| compound | space group | theory | remark | energy relative to the composition-weighted average of ZnS and ZnSe in their F-43m forms [meV/atom] |
|---|---|---|---|---|
| ordered ZnSe0.75S0.25 | P-43m | MS2 | doubtful: it includes the strain energy of another functional's geometry | 5.034 |